r2SCAN+rVV10 run on t-Hf0.5Zr0.5O2 (101) slab in vacuum (P42/nmc, 5 cation layers), Miller indices referred to a 3.6 × 3.6 × 5.2 Å cell, alternating Hf and Zr planes, 5 H2O adsorbed per 45 Å² cell on each surface (remark: not checked against measurements) finished: relative energy (references: bulk monoclinic P21/c and free H2O, 0 K) = -63.1 meV per cation, E_rel of the parent crystal (reference: bulk monoclinic P21/c) = 94.9 meV per cation
r2SCAN+rVV10 run on t-HfO2 (110) slab in vacuum (P42/nmc, 8 cation layers), 2 adsorbed H2O per face per 26 Å² surface unit cell, indices based on a 3.6 × 3.6 × 5.2 Å unit cell (remark: not checked against measurements; it may have no barrier to the lower form; only metastable) finished: relative energy (references: bulk monoclinic P21/c and free H2O, 0 K) = 77.3 meV per cation, E_rel with respect to the lowest minimum located for this film = 40 meV per cation
LDA on r2SCAN+rVV10 geometries run on m-ZrO2 (011) slab in vacuum (P21/c, 8 cation layers), 4 H2O adsorbed on each surface per 38 Å² cell (remark: not checked against measurements) finished: relative energy (references: bulk monoclinic P21/c and free H2O, 0 K) = -291.6 meV per cation